Task: estimate the HSE06 on r2SCAN geometries result for an O atom (bonded to 1 In and 3 Zn; 3.79 Å from the defect) at interstitial H (charge -1; as H on metal; nearest metals Zn at 1.6 Å, Zn at 1.8 Å, Zn at 1.8 Å, Zn at 2.5 Å and Zn at 3.3 Å) in amorphous ternary oxide containing indium and zinc in a mole ratio of 1 to 3 (remark: such values missed their lab check; a learned potential made the glass; usually not the lowest form at this charge).
Answer: ¹⁷O quadrupole coupling C_Q (eQV_zz/h) -2.27 MHz

Q: What does DD-r2SCAN + one-dimensional multiphonon theory with HSE06 coupling give for a defect pair of Si on the Ga site and a N vacancy in wurtzite GaN (P6_3mc, no. 186) (spin magnetic moments of 1 and 0 μB in charge states +1 and 0, respectively) (remark: the pair isn't bound at some charges; other routes probably dominate; such values missed their lab check badly, and real capture can be far faster)?
A: The electron capture cross section by direct multiphonon emission at 300 K for the defect in charge state +1 is 2e-16 cm².

Q: What does ωB97M-V//ωB97X-D3(BJ) give for the gas-phase dissociation RuCp(SiH3)(CO)2⁺ → RuCp(SiH3)(CO)⁺ + CO (remark: not checked against measurements)?
A: The fragmentation energy at 0 K is 1.21 eV.

Q: What does HSE06 give for As on the Te site in 2H-MoTe2 (P6_3/mmc, no. 194) (remark: a further charge may be stable; not checked against measurements)?
A: The highest stable charge state is 0.00 e and the lowest thermodynamically stable charge state is -1 e.

Task: estimate the PBEsol ΔSCF on r2SCAN+rVV10 geometries result for an O atom (bonded to C and Al, and to Ti of the surface) of intact adsorbed AlMe2(OiPr) on TiSi2(001) (Strukturbericht C54, clean surface) (θ = 0.64 nm⁻²) (remark: its lab check passed, but had no case like this; the thin slab distorts; the surface is metastable, as it has a lower form; a bond of the surface opens).
Answer: binding energy of the O 1s photoemission line (zero at the Fermi level, calibrated using one measured line) 531.95 eV

Task: estimate the r²SCAN result for off-center substitutional N at the Si site in Rh2Si (Pnma, no. 62) (remark: not checked against measurements).
Answer: ΔE_f relative to the most stable N site (Rh-rich limit set by E_f = 0 for a native defect) 0.00 eV, ΔE_f relative to the most stable N site (Si-rich limit set by E_f = 0 for a native defect) 1.70 eV and ΔE_f relative to the most stable N site (midpoint chemical potentials) 0.09 eV

Task: estimate the PBEsol ΔSCF on r2SCAN+rVV10 geometries result for a surface O atom (bonded to Ga and In, and to Al of the adsorbate; 1.2 Å below the adsorbate-free surface's top heavy atom) beside the adsorbed product of the step O-H* + AlMe3 → O-AlMe2* + CH4 on amorphous InGaZnO4 with 6.9 OH per nm² (coverage 0.86 per nm²) (remark: its lab check passed, but had no case like this; one small patch, and a learned potential made the glass; the surface is metastable, as it has a lower form; the product may have lower forms).
Answer: O 1s BE (vs. E_vac of the adsorbate-free surface, one-point calibration to experiment) 535.37 eV and binding energy offset of the oxygen 1s photoemission peak from the substrate's own peak 0.72 eV

Task: estimate the HISS result for a Si dangling bond (backed by three Si, a centre of the Pb family) near the interface of HfO2/SiO2 on a Si(110) substrate (0.9 Å deep in Si, interface 4, bottom Si(110)/SiO2 interface) (remark: one site in one model; the same calculation in HSE06 failed its lab check).
Answer: Hubbard U of the defect level, U_eff, with q = 0 as the middle charge state 1.09 eV

Q: What does ωB97M-V//ωB97X-D3(BJ) give for F atom loss from gas-phase PbOF2⁻ to give PbOF⁻ (remark: not checked against measurements)?
A: The fragmentation energy at 0 K is 3.58 eV.

Task: estimate the HSE06 ΔSCF on r2SCAN geometries result for a Zn atom (neighbours O at 1.97, 1.98 and 2.12 Å; H at 1.60 Å; nearest metal Zn at 2.59 Å; 1.6 Å from the defect) at interstitial H (charge -1; as H on metal; nearest metals Zn at 1.6 Å, Zn at 1.7 Å, In at 2.7 Å, In at 3.4 Å and Ga at 3.6 Å) in amorphous In-Ga-Zn oxide (In:Ga:Zn = 5:1:6) (remark: not checked against measurements; a learned potential made the glass; usually not the lowest form at this charge; includes a lasting rearrangement of the glass; without the cell's charged background, about 0.2 eV higher per unit of positive charge).
Answer: Zn 2p core-level binding energy shift relative to the Zn average in the defect-free film 0.15 eV

Task: estimate the r2SCAN-D4//PBE0-D3(BJ) result for the gas-phase reaction SnH3Et → SnH2Et + H.
Answer: bond dissociation enthalpy at 298 K 305.8 kJ mol⁻¹

Q: What does r2SCAN+rVV10 give for a 180° ferroelectric domain wall lying in the (21-30) plane of wurtzite AlP (an IDB* broken by a kink at every 2.5 cells, which steps forward by shifting these kinks along, with both directions across the polar axis strained by +3%) (remark: not checked against measurements)?
A: The areal energy density of the domain wall is 195 mJ/m², the domain-wall sideways-motion barrier per unit area (entire wall advancing one step) is 142.3 mJ/m², the activationless field for motion of the whole domain wall at 0 K is 26 MV/cm and the difference in polarization between the domains on either side of the wall is 173.4 μC cm⁻².

Q: What does DD-PBE0 on HSE06 geometries give for a defect pair of substitutional S and an interstitial O atom in diamond cubic Si (charge +1, spin 1/2, about C1 symmetry, nucleus: Si with 4 Si at 2.35 to 2.36 Å, 3.65 Å from the atom with the most spin)?
A: The N↑ − N↓ in the atom's Voronoi cell is 0.027 electrons.

Q: What does r2SCAN+rVV10 give for HfO2 in the tetragonal P42/nmc structure with Sr replacing 6.25% of the cations, charge-balanced by vacancies on 3.12% of the O sites (zero stress, one Hf30Sr2O62 special quasirandom structure (SQS)) (remark: this method missed its lab check; the tetragonal cell is distorted, and is tetragonal only on average; linear only in small fields)?
A: The direction-averaged clamped-strain static permittivity is 33.6, the lowest principal static dielectric constant at constant strain is 26.2, the intermediate principal component of the static permittivity tensor (clamped) is 29.2 and the largest principal static dielectric constant at fixed strain is 45.3.

Q: What does r2SCAN+rVV10//rev-vdW-DF2 give for SiH3(ad) on a Ru(0001) slab preloaded with 2.5 acac ligands per nm² (1.59 nm² cell, acac: acetylacetonate) (remark: the same calculation in rev-vdW-DF2 missed its lab check on clean surfaces)?
A: The formation energy w.r.t. SiH4(g) + H2(g) is -2.50 eV.

Q: What does r2SCAN on HSE06 geometries give for the Al self-interstitial in wurtzite AlN (P6_3mc, no. 186) (charge 0, spin 1/2, about Cs symmetry, nucleus: Al with 4 N at 1.89 to 2.12 Å and 1 Al at 2.48 Å, 3.0 Å from the atom with the most spin, mean of 2 alike)?
A: The ²⁷Al C_Q is 11.9 MHz and the N↑ − N↓ in the atom's Voronoi cell is 0.078 electrons.